r2SCAN run on alpha-Cu2P2O7 in C2/c finished: hydrostatic pressure coefficient of the energy gap = -37.0 meV/GPa, theoretical band-gap deformation potential dE_g/d ln V = 2.54 eV, theoretical volume deformation potential of the minimum direct band gap = 2.90 eV, fractional change in magnetic moment per fractional change in volume = 0.03, bulk modulus −V(∂P/∂V) = 68.7 GPa
HSE06 run on Ce4Si2O7Se3 in I41/amd finished: theoretical E_gap = 3.17 eV
r²SCAN+U+rVV10 shifted to the HSE06 gap run on KCaVCl₆ in P3̄1c, trigonal finished: long-wavelength limit of the optical refractive index n∞ = 1.69, electronic part of the relative permittivity (εel) = 2.84, refractive index at 589 nm = 1.72, birefringence in the long-wavelength limit = 0.020, optical anisotropy Δn (589 nm) = 0.022, Abbe number = 29
r²SCAN+rVV10 run on C₁₆H₂₈N₁₀NiO₁₀ in P1̄, triclinic finished: spin splitting between the valence band edges = 0.11 eV, absolute difference between majority- and minority-spin CBM energies = 0.07 eV
r2SCAN run on La₂Mo₂Ge₂C in C2/m, monoclinic finished: Im ε_inter at ħω = 0.5 eV = 32, Im ε_inter at ħω = 0.75 eV = 30, Im ε_inter at ħω = 1 eV = 23, Im ε_inter at ħω = 1.25 eV = 22, Im ε_inter at ħω = 1.5 eV = 21, Im ε_inter at ħω = 2 eV = 20
r2SCAN run on Y₂ScAg₂ in P4/mbm, tetragonal finished: magnetisation μ0M = 0.17 T, Fermi-level spin polarization = 0.0 %
r2SCAN run on YNbRh₂Sb₂ in Pmn2₁, orthorhombic finished: E_f = -0.94 eV per atom
r²SCAN+rVV10 run on YBi₂ in Pnma, orthorhombic finished: ⟨V_Bader⟩(Y) = 17.5 Å3, ⟨V_Bader⟩(Bi) = 36.0 Å3
r2SCAN run on Sr₆RhAu₃ in P2₁/c, monoclinic finished: Sr 4d PDOS at EF (states/eV/Sr atom) = 0.44, Rh 4d PDOS at EF (states/eV/Rh atom) = 0.12, Au 5d PDOS at EF (states/eV/Au atom) = 0.019
r²SCAN+U run on Ba₄CaCu₂Fe₄F₂₈ in C2, monoclinic finished: distance to the convex hull = 46 meV atom⁻¹, ρ = 4.49 g/cm³
HSE06 run on C16H8N2 in P-1 finished: theoretical minimum direct band gap = 2.08 eV, theoretical band gap with SOC = 2.00 eV
r2SCAN run on BaAuZn₁₁ in C2/m, monoclinic finished: electronic density of states N(EF) with SO coupling = 0.32 per eV per atom
r2SCAN run on Ag2AuGa2 in C2/c finished: Im ε_inter at ħω = 3 eV = 10, Im ε_inter at ħω = 5 eV = 3.7
r2SCAN run on Sr2Cu4Ga3Ge in P-4m2 finished: width of the photon-energy range with hyperbolic dispersion = 0.00 eV, average imaginary part of the interband relative permittivity (800–2500 nm) = 43
r²SCAN+U run on Sr₂MnReO₆ double perovskite finished: C11 = 212 GPa, C12 = 101 GPa, C13 = 113 GPa, C22 = 199 GPa, C23 = 96.1 GPa, C33 = 202 GPa
r²SCAN shifted to the HSE06 gap run on PdTaF₆ in I4/mmm, tetragonal finished: long-wavelength limit of the optical refractive index n∞ = 1.46, electronic part of the relative permittivity (εel) = 2.15, refractive index at 589 nm = 1.49, birefringence in the long-wavelength limit = 0.005, optical anisotropy Δn (589 nm) = 0.001, Abbe number = 26
r²SCAN+rVV10 run on C12H30Cl2N2NiO6 in P-1 finished: H–O nearest-neighbor distance = 0.98 Å, H–C nearest-neighbor distance = 1.09 Å, N–C nearest-neighbor distance = 1.48 Å, H–Cl nearest-neighbor distance = 2.03 Å, Ni–O nearest-neighbor distance = 2.06 Å
r²SCAN+U run on Ni₂Mn₃W(PO₄)₆ in P1, triclinic finished: ⟨V_Bader⟩(Ni) = 10.5 Å3, ⟨V_Bader⟩(Mn) = 8.4 Å3, ⟨V_Bader⟩(W) = 8.6 Å3, ⟨V_Bader⟩(P) = 2.9 Å3, ⟨V_Bader⟩(O) = 15.1 Å3
r2SCAN run on Ca₃GaAs₃ in Pnma, orthorhombic finished: Eg (r2SCAN, no SOC) = 0.74 eV
r2SCAN run on Ni₃Mn₃S₈ in R3̄m, rhombohedral finished: density of electronic states at εF = 0.41 per eV per atom
r²SCAN+rVV10 shifted to the HSE06 gap run on CsBeCl₃ in C2/m, monoclinic finished: refractive index for 589 nm light polarised at an angle of 43° to the a-axis = 1.66, refractive index at 589 nm at 43° to the c axis = 1.68, refractive index along the b axis at 589 nm = 1.68
r²SCAN+rVV10 run on RhGeSe₄ in C2/m, monoclinic finished: reflectance at a wavelength of 450 nm = 49 %, reflectance at a wavelength of 550 nm = 48 %, reflectance at a wavelength of 633 nm = 48 %, reflectance at a wavelength of 650 nm = 48 %
r2SCAN run on MnFe₁₄Ir in Cmmm, orthorhombic, Mössbauer hyperfine parameters of 193Ir finished: chemical isomer shift of Ir relative to iridium metal = 0.98 mm/s
r²SCAN+rVV10 run on Cu(NH₃)Cl in I2₁3, cubic finished: distance to the convex hull = 50 meV atom⁻¹, cohesive energy of the solid = 3.41 eV per atom, ρ = 2.73 g/cm³
HSE06 run on Ho₂CdS₄ in Fd3̄m, cubic (remark: 4f levels left out) finished: theoretical minimum direct band gap = 2.05 eV
r2SCAN run on BaIrIn₃ in Pm3̄m, cubic finished: volume per atom = 28.1 Å^3/atom
r2SCAN run on Ba2NiAuN in P4/mmm finished: Im ε_inter at ħω = 3 eV = 5.5, Im ε_inter at ħω = 5 eV = 6.0
r2SCAN run on Mg₂AgAu₄In in R3̄m, rhombohedral finished: electronic density of states N(EF) with SO coupling = 0.26 per eV per atom
r2SCAN run on Hf3Ta2Ge3 in P63/mcm finished: elastic shear modulus = 69.5 GPa, Young's modulus E = 183 GPa, Poisson ratio (ν) = 0.31, ρ = 12.9 g/cm³, bulk modulus −V(∂P/∂V) = 163 GPa, universal anisotropy index A^U = 0.99
r2SCAN run on KAgTiF6 in P312 finished: me* (∥ ab) = 42 mₑ
r²SCAN+rVV10 run on Ca₃Sc₂Bi₄ in C2/m, monoclinic finished: Sc–Bi nearest-neighbor distance = 2.91 Å, Ca–Bi nearest-neighbor distance = 3.15 Å
r²SCAN+rVV10 run on K₃Y₂PuSe₆ in C2/m, monoclinic finished: net magnetization = 0.42 μ_B/atom